TlLi₂Cl₃ (Immm, #71) by vdW-DF-C09 → bulk elastic modulus 29 GPa
Ni6In2SnSb (P-6m2), Pt substituting for Ni (next to 2 In, 6 Ni and 3 Sb), 1 in 24 by r2SCAN → average DOS within approximately ±0.4 eV of the Fermi level 0.589 states/eV per atom
Zn₅Pt₆Zr (Cmmm, #65) by PBEsol → average DOS within approximately ±0.4 eV of the Fermi level 0.256 states/eV per atom, Hill-averaged shear modulus G_H 72.70 GPa, VRH-averaged elastic modulus E 194.5 GPa, isotropic Poisson ratio (VRH) 0.338, longitudinal wave speed c_L in a polycrystal 4.442 km s⁻¹, speed of sound (shear waves, polycrystal) 2.200 km s⁻¹
Ti (R-3m), (11-20) surface, 7.2 Å film by PET-OMat-S (machine-learned potential) → surface energy per unit area 1.8 J m⁻² [expt.: Ti (phase not stated): mean surface energy = 1.69 J/m² (at melting point)]
2H-WSe₂, substitutional Ce impurity at the W site, 1/8 substitution by LDA (remark: doubtful: the moment doesn't fit the electron count, so bands are partly filled on this k-mesh) → total spin magnetic moment of the cell 0.573 μ_B, maximum local spin moment 0.078 μ_B
ScHf3N4 (Pm-3m), neutral Hf vacancy, 32-atom cell by r2SCAN → average nearest-neighbor outward relaxation at the defect site 0.087 Å, maximum host-atom displacement Δr_max 0.104 Å
SrRbSb (P4/nmm, #129), (100) surface plane, 14.0 Å thick film by LDA → E_vac − E_CBM 2.8 eV
V2MoS6 (C2/m), sheet, 2 layers by HSE06+D3(BJ) (remark: doubtful) → average DOS within approximately ±0.2 eV of the Fermi level 0.209 states/eV per atom
LaSeCl (Pnma, #62), (100) surface plane, 7.5 Å thick film by r2SCAN → E_vac − E_CBM 3.9 eV
Bi₂Ge₃O₉ (P6₃/m, #176), substitutional W impurity at the Bi site, 1/4 substitution by HSE06 (remark: doubtful: two programs disagree under PBEsol) → maximum local spin moment 1.563 μ_B
Bi₄Sb₂SeTe₈, 2D slab by LDA → E_vac − E_CBM 4.7 eV
Eu2Ca4Sn5Pb3 (C2) by HSE06 (remark: doubtful: it includes the strain energy of another functional's geometry) → EuCa₂Sn₄–EuCa₂Pb₄ mixing energy (Immm endmembers as reference) 9.798 meV/atom
TiNb₂Hf₄C₇ (Imm2, #44) by PBEsol → average DOS within approximately ±0.4 eV of the Fermi level 0.253 states/eV per atom
AgAuIn₃Ni (I4/mmm, #139) by r2SCAN (remark: doubtful: the cell and its end members may not have kept one structure) → NiAu₄Ag–NiIn₄Ag mixing energy (P4/mmm endmembers as reference) -22.01 meV/atom
Al₂MgGeO₆ (C2/c, #15), substitutional Ag impurity at the Mg site, 1/4 substitution by DD-r²SCANH → computed HOMO-LUMO energy gap ΔE_HL 3.537 eV, total spin magnetic moment of the cell 1 μ_B, maximum local spin moment 0.588 μ_B
Pt₃LaB (P4mm, #99) by HSEsol → bulk elastic modulus 192 GPa
In₃Y₂LaTe₆ (C2/m, #12), substitutional Cl impurity at the Te site (site 2 of 2), 1/18 substitution by r2SCAN → unit cell dimension a 7.718 Å, cell length b 13.36 Å, cell length c 8.520 Å, avg. dopant–NN distance (6 neighbors) 3.395 Å, volume change per atom -1.045 %
W4Pt5Cu (P4/mmm), (101) surface, 10.8 Å film by HSE06 → average DOS within approximately ±0.2 eV of the Fermi level 0.493 states/eV per atom
Ba2InPbP (P21/m), (010) surface, 4.7 Å film by PET-MAD-S 1.6 (machine-learned potential) → surface energy per unit area 0.5 J m⁻²
Ta₂Hf₂C₃N (Pmmm, #47), neutral Hf vacancy (next to 4 C and 2 N), 32-atom supercell, elemental reference states by HSE06 (remark: doubtful: it includes the strain energy of another functional's geometry) → energy of formation 5.9 eV
CeYbSe₃ (Cmcm, #63) by PBEsol → formation enthalpy -1.7 eV atom⁻¹
V₆Ti₂C₄As₃P (Cm, #8) by PET-OMat-S (machine-learned potential) → V/N 12 Å^3/atom
Sn₂CuCo (P-3m1, #164), (10-10) surface plane, 10.3 Å thick film by PBEsol → workfunction 4.3 eV
Rh₃Ir (Pmmm, #47), (110) surface plane, 4.4 Å thick film by HSEsol+SOC → computed electronic band gap 0.0 eV
CdSn5O6 (P1) by HISS → computed largest E_g near the Fermi energy 1.073 eV, computed HOMO-LUMO energy gap ΔE_HL 1.073 eV
AlScO₃ perovskite (Pnma, #62), substitutional Sn impurity at the Sc site, 1/8 substitution by vdW-DF-C09 → total spin magnetic moment of the cell 1 μ_B, maximum local spin moment 0.344 μ_B
CoPtCu (I4mm), (100) surface, 4.0 Å film by HSE06 (remark: doubtful: it includes the strain energy of another functional's geometry) → surface energy per unit area 1.8 J m⁻²
Ge2Si3C3 (Pm), B substituting for Ge (site 2 of 2), 1 in 8 by r2SCAN → average DOS within approximately ±0.4 eV of the Fermi level 0.090 states/eV per atom
millerite (NiS) by PBEsol → average DOS within approximately ±0.2 eV of the Fermi level 0.487 states/eV per atom
Ni2In3 (P-3m1), Sc substituting for Ni, 8.33% Sc by r2SCAN → average DOS within approximately ±0.4 eV of the Fermi level 0.356 states/eV per atom
ZrHf₆N₇ (C2/m, #12), substitutional C impurity at the N site (site 3 of 4), 1/21 substitution by HSE03 → average DOS within approximately ±0.4 eV of the Fermi level 0.266 states/eV per atom
AlRh₂Nb (P4/mmm, #123), (110) surface plane, 8.1 Å thick film by TM → average DOS within approximately ±0.2 eV of the Fermi level 0.832 states/eV per atom